1. fluorinated α-Al2O3(0001), with 15.3 bridging F per nm², Si atom (in SiH2; bonded to 2 H, and to F and Al of the surface) of reacted SiH2 (turned into FH2Si (with F from the slab, on Al)), coverage 0.73 per nm²: r2SCAN ΔSCF on r2SCAN+rVV10 geometries (remark: not checked against measurements; other products may be lower) Si 2p3/2 core-level shift with respect to Si bound to 2 H atoms in gaseous SiH2 -1.76 eV, Si 2p3/2 initial-state shift vs. Si bound to 2 H in SiH2(g) 0.07 eV, final-state contribution to the Si 2p3/2 core-level shift relative to Si bonded to 2 H in gas-phase SiH2 -1.83 eV
2. O-covered Mo(110) (0.50 ML, threefold sites, 2×1), surface O atom (bonded to 3 Mo, and to Si of the adsorbate; 0.3 Å above the adsorbate-free surface's top heavy atom) beside reacted SiH3(NiPr2) (split into C6H16NSi (on O) and H (on Mo)), coverage 0.89 per nm²: r2SCAN+rVV10 (remark: other products may be lower) shortest O–Mo bond length 2.13 Å, d_max(O–Mo) 2.22 Å, length of the O-Si bond to the adsorbed species 1.70 Å
3. the gas-phase dissociative ionization e⁻ + (COF)2 → OCFCO⁺ + F + 2 e⁻, parent molecule: oxalyl fluoride: CCSD(T)//ωB97X-D3(BJ) Eth (thermochemical, 0 K) 13.63 eV
4. H-covered Ru(0001) (θ = 1 ML, fcc sites), C atom (bonded to 3 H and C; one of 2 alike) of intact adsorbed 3-hexyne, coverage 0.99 per nm²: PBEsol ΔSCF on r2SCAN+rVV10 geometries (remark: its lab check passed, but had no case like this; at best metastable, as a reacted form is lower; a bond of the surface opens) EB(C 1s) (EF = 0, calibrated to one experimental line) 284.59 eV